Task: estimate the DFT-r2SCAN result for Lu5Ga3 in P63/mcm.
Answer: mean atoms-in-molecules (AIM) basin volume for Lu 18.9 Å³ and mean atoms-in-molecules (AIM) basin volume for Ga 31.9 Å³

Q: What does r2SCAN+rVV10 give for C12H15N3O4 in P1?
A: The mean atoms-in-molecules (AIM) basin volume for C is 8.5 Å³, the mean atoms-in-molecules (AIM) basin volume for H is 5.2 Å³, the mean atoms-in-molecules (AIM) basin volume for O is 15.9 Å³ and the mean atoms-in-molecules (AIM) basin volume for N is 13.8 Å³.

Task: estimate the DFT-r2SCAN result for HfPd12Cu6 in R-3.
Answer: mean atoms-in-molecules (AIM) basin volume for Hf 11.8 Å³, mean atoms-in-molecules (AIM) basin volume for Pd 15.7 Å³ and mean atoms-in-molecules (AIM) basin volume for Cu 11.6 Å³

Task: estimate the DFT-r2SCAN result for NbAu2Zn in P4/mmm.
Answer: mean atoms-in-molecules (AIM) basin volume for Nb 14.6 Å³, mean atoms-in-molecules (AIM) basin volume for Au 19.9 Å³ and mean atoms-in-molecules (AIM) basin volume for Zn 11.6 Å³

Q: What does DFT-r2SCAN give for CaGeF6 in Fm-3m?
A: The mean atoms-in-molecules (AIM) basin volume for Ca is 12.0 Å³, the mean atoms-in-molecules (AIM) basin volume for Ge is 5.3 Å³ and the mean atoms-in-molecules (AIM) basin volume for F is 16.4 Å³.

Q: What does DFT-r2SCAN give for LaRh in Cmcm?
A: The mean atoms-in-molecules (AIM) basin volume for La is 22.2 Å³ and the mean atoms-in-molecules (AIM) basin volume for Rh is 25.0 Å³.

Task: estimate the r2SCAN+rVV10 result for C8H10FNO4 in C2.
Answer: mean atoms-in-molecules (AIM) basin volume for C 7.1 Å³, mean atoms-in-molecules (AIM) basin volume for H 4.4 Å³, mean atoms-in-molecules (AIM) basin volume for O 17.4 Å³, mean atoms-in-molecules (AIM) basin volume for N 11.8 Å³ and mean atoms-in-molecules (AIM) basin volume for F 15.1 Å³

Task: estimate the DFT-r2SCAN result for ScCoIrSi2 in I-4m2.
Answer: mean atoms-in-molecules (AIM) basin volume for Sc 11.0 Å³, mean atoms-in-molecules (AIM) basin volume for Co 13.0 Å³, mean atoms-in-molecules (AIM) basin volume for Ir 23.3 Å³ and mean atoms-in-molecules (AIM) basin volume for Si 12.8 Å³

Task: estimate the DFT-r2SCAN result for La3Mg2Ni4 in C2/m.
Answer: mean atoms-in-molecules (AIM) basin volume for La 24.9 Å³, mean atoms-in-molecules (AIM) basin volume for Mg 8.5 Å³ and mean atoms-in-molecules (AIM) basin volume for Ni 24.9 Å³

Task: estimate the r2SCAN+U+rVV10 result for C2H9CoNO7P2 in P-1.
Answer: mean atoms-in-molecules (AIM) basin volume for N 15.5 Å³, mean atoms-in-molecules (AIM) basin volume for H 3.4 Å³, mean atoms-in-molecules (AIM) basin volume for Co 9.5 Å³, mean atoms-in-molecules (AIM) basin volume for C 9.3 Å³, mean atoms-in-molecules (AIM) basin volume for P 3.5 Å³ and mean atoms-in-molecules (AIM) basin volume for O 15.7 Å³

Q: What does DFT-r2SCAN give for MnPt6In in Fm-3m?
A: The mean atoms-in-molecules (AIM) basin volume for Mn is 10.0 Å³, the mean atoms-in-molecules (AIM) basin volume for Pt is 17.1 Å³ and the mean atoms-in-molecules (AIM) basin volume for In is 12.3 Å³.

Q: What does DFT-r2SCAN give for La3ScNi8 in R3m?
A: The mean atoms-in-molecules (AIM) basin volume for La is 19.3 Å³, the mean atoms-in-molecules (AIM) basin volume for Sc is 11.2 Å³ and the mean atoms-in-molecules (AIM) basin volume for Ni is 14.7 Å³.

Q: What does DFT-r2SCAN give for Sc3HgO in Pm-3m?
A: The mean atoms-in-molecules (AIM) basin volume for Sc is 11.8 Å³, the mean atoms-in-molecules (AIM) basin volume for Hg is 37.5 Å³ and the mean atoms-in-molecules (AIM) basin volume for O is 12.0 Å³.

Q: What does DFT-r2SCAN give for La2Co2Al in C2/c?
A: The mean atoms-in-molecules (AIM) basin volume for La is 22.9 Å³, the mean atoms-in-molecules (AIM) basin volume for Co is 20.1 Å³ and the mean atoms-in-molecules (AIM) basin volume for Al is 18.1 Å³.

Task: estimate the r2SCAN+rVV10 result for Cs2Tm2US6 in C2/m.
Answer: mean atoms-in-molecules (AIM) basin volume for Cs 37.1 Å³, mean atoms-in-molecules (AIM) basin volume for Tm 14.5 Å³, mean atoms-in-molecules (AIM) basin volume for U 19.6 Å³ and mean atoms-in-molecules (AIM) basin volume for S 32.5 Å³

Task: estimate the DFT-r2SCAN result for LaGaSi2 in P-3m1.
Answer: mean atoms-in-molecules (AIM) basin volume for La 22.9 Å³, mean atoms-in-molecules (AIM) basin volume for Ga 18.1 Å³ and mean atoms-in-molecules (AIM) basin volume for Si 22.8 Å³

Task: estimate the DFT-r2SCAN result for IrAlSi in Pmn21.
Answer: mean atoms-in-molecules (AIM) basin volume for Ir 26.4 Å³, mean atoms-in-molecules (AIM) basin volume for Al 5.7 Å³ and mean atoms-in-molecules (AIM) basin volume for Si 10.9 Å³

Q: What does DFT-r2SCAN give for Ta2VRu in P4/mmm?
A: The mean atoms-in-molecules (AIM) basin volume for Ta is 15.9 Å³, the mean atoms-in-molecules (AIM) basin volume for V is 11.8 Å³ and the mean atoms-in-molecules (AIM) basin volume for Ru is 18.6 Å³.

Q: What does DFT-r2SCAN give for MgIn5Ga2 in I4/mmm?
A: The mean atoms-in-molecules (AIM) basin volume for Mg is 8.3 Å³, the mean atoms-in-molecules (AIM) basin volume for In is 27.4 Å³ and the mean atoms-in-molecules (AIM) basin volume for Ga is 22.5 Å³.

Q: What does r2SCAN+rVV10 give for SrSbAs in P21/m?
A: The mean atoms-in-molecules (AIM) basin volume for Sr is 20.2 Å³, the mean atoms-in-molecules (AIM) basin volume for Sb is 32.5 Å³ and the mean atoms-in-molecules (AIM) basin volume for As is 38.7 Å³.

Task: estimate the DFT-r2SCAN result for Sr2PtCu3Ga4 in P-4m2.
Answer: mean atoms-in-molecules (AIM) basin volume for Sr 18.2 Å³, mean atoms-in-molecules (AIM) basin volume for Pt 25.1 Å³, mean atoms-in-molecules (AIM) basin volume for Cu 17.9 Å³ and mean atoms-in-molecules (AIM) basin volume for Ga 18.6 Å³

Q: What does DFT-r2SCAN give for BaAg2In2 in Pnma?
A: The mean atoms-in-molecules (AIM) basin volume for Ba is 28.4 Å³, the mean atoms-in-molecules (AIM) basin volume for Ag is 26.1 Å³ and the mean atoms-in-molecules (AIM) basin volume for In is 26.8 Å³.

Task: estimate the r2SCAN+U+rVV10 result for KInVCl6 in P-31c.
Answer: mean atoms-in-molecules (AIM) basin volume for K 21.6 Å³, mean atoms-in-molecules (AIM) basin volume for In 13.7 Å³, mean atoms-in-molecules (AIM) basin volume for V 11.3 Å³ and mean atoms-in-molecules (AIM) basin volume for Cl 32.3 Å³

Task: estimate the DFT-r2SCAN result for Li4GeS4 in Pnma.
Answer: mean atoms-in-molecules (AIM) basin volume for Li 3.7 Å³, mean atoms-in-molecules (AIM) basin volume for Ge 12.8 Å³ and mean atoms-in-molecules (AIM) basin volume for S 35.1 Å³

Q: What does DFT-r2SCAN give for Th2C3 in I-43d?
A: The mean atoms-in-molecules (AIM) basin volume for Th is 20.6 Å³ and the mean atoms-in-molecules (AIM) basin volume for C is 12.5 Å³.

Q: What does DFT-r2SCAN give for FeIrPt2 in Cmmm?
A: The mean atoms-in-molecules (AIM) basin volume for Fe is 9.9 Å³, the mean atoms-in-molecules (AIM) basin volume for Ir is 15.3 Å³ and the mean atoms-in-molecules (AIM) basin volume for Pt is 16.2 Å³.

Q: What does DFT-r2SCAN give for calcium iridate in P6322?
A: The mean atoms-in-molecules (AIM) basin volume for Ca is 12.0 Å³, the mean atoms-in-molecules (AIM) basin volume for Ir is 12.5 Å³ and the mean atoms-in-molecules (AIM) basin volume for O is 14.3 Å³.

Q: What does r2SCAN+rVV10 give for C12H8Ag2N4 in C2/c?
A: The mean atoms-in-molecules (AIM) basin volume for Ag is 23.5 Å³, the mean atoms-in-molecules (AIM) basin volume for C is 9.5 Å³, the mean atoms-in-molecules (AIM) basin volume for N is 12.9 Å³ and the mean atoms-in-molecules (AIM) basin volume for H is 6.0 Å³.

Q: What does DFT-r2SCAN give for LiTlNpS3 in Cmcm?
A: The mean atoms-in-molecules (AIM) basin volume for Li is 3.4 Å³, the mean atoms-in-molecules (AIM) basin volume for Tl is 31.3 Å³, the mean atoms-in-molecules (AIM) basin volume for Np is 19.3 Å³ and the mean atoms-in-molecules (AIM) basin volume for S is 31.1 Å³.

Task: estimate the DFT-r2SCAN result for CaMnSe2 in P-3m1.
Answer: mean atoms-in-molecules (AIM) basin volume for Ca 13.6 Å³, mean atoms-in-molecules (AIM) basin volume for Mn 12.9 Å³ and mean atoms-in-molecules (AIM) basin volume for Se 33.0 Å³

Task: estimate the DFT-r2SCAN result for Sr3Cu9Si2 in Immm.
Answer: mean atoms-in-molecules (AIM) basin volume for Sr 19.6 Å³, mean atoms-in-molecules (AIM) basin volume for Cu 17.3 Å³ and mean atoms-in-molecules (AIM) basin volume for Si 20.1 Å³

Q: What does r2SCAN+rVV10 give for Gd4Te3Se4 in C2/m?
A: The mean atoms-in-molecules (AIM) basin volume for Gd is 17.8 Å³, the mean atoms-in-molecules (AIM) basin volume for Te is 43.2 Å³ and the mean atoms-in-molecules (AIM) basin volume for Se is 33.3 Å³.